DFT results

PBE0-D3(BJ)//ωB97X-D3(BJ) run on gas-phase dissociative ionization e⁻ + SnMeF2 → SnF2 + CH3⁺ + 2 e⁻ (remark: not checked against measurements) finished: thermochemical threshold at 0 K = 10.80 eV
ωB97M-V/SMD//B3LYP-D4 run on Si(OH)₂F–OSi(OH)₃ + H2O (aqueous Si–O cleavage assisted by HF, SiO₂ cluster model), explicit solvation by 3 further H2O, 1 mol dm⁻³ etchant, by an associative mechanism (remark: this method missed its lab check) finished: effective activation Gibbs energy at 25 °C (maximum rise above the lowest preceding minimum, reactants included) = 78.7 kJ mol⁻¹, log10 of the reaction rate per bond in 1/s from the Eyring equation at 25 °C with 1 M etchant = -1.0, per-bond log_10(k_TST/L mol⁻¹ s⁻¹) at 25 °C in the dilute limit = -1.0
r2SCAN+rVV10 run on fully passivated Si(100)-2×1 with one OH on each dimer atom along one side of the row and one H on each along the other, band of the bend of OH bonded to Si (mixed with the motion of the slab's own bonds; 2 modes per cell) at the reacting site before the step O-H* + Hf(NEtMe)4 → O-Hf(NEtMe)3* + HNEtMe, A_cell = 1.2 nm² finished: lowest harmonic normal-mode frequency within the band = 889 cm⁻¹, upper end of the band's harmonic frequency range = 900 cm⁻¹
RPBE//r2SCAN+rVV10 run on otherwise clean (10-10)-oriented GaN surface, reaction H* + H* → H2(g) (recombinative desorption) at two top atoms that surface each other across a trough (Ga-H and N-H), lateral cell area of 1.32 nm² (remark: r2SCAN+rVV10 missed its lab check on barriers) finished: barrier height = 1.35 eV, backward barrier from the adsorbed products = 0.19 eV, overall barrier height, largest energy difference between any state and a later, higher one, counting desorption = 1.35 eV